First-principles data

At the HSE level, ZnInNS (space group Pca21, orthorhombic) shows a theoretical minimum vertical gap between the valence and conduction bands of 1.73 eV and a theoretical band gap with SOC of 1.72 eV. At the HSEsol level, Mg4HgAl2Te8 (space group I-4m2, tetragonal) shows a theoretical minimum vertical gap between the valence and conduction bands of 1.76 eV, a theoretical band gap with SOC of 1.52 eV, a calculated density of 4.70 g/cm3 and an energy above the convex hull of competing phases of 33 meV atom⁻¹. According to HSE, NaCuTa2O6 (space group P42/nmc, tetragonal) has a theoretical minimum vertical gap between the valence and conduction bands of 1.33 eV and a theoretical band gap with SOC of 1.28 eV. According to HSE, CuAl2SiBS7 (space group P31, trigonal) has a theoretical minimum vertical gap between the valence and conduction bands of 2.73 eV.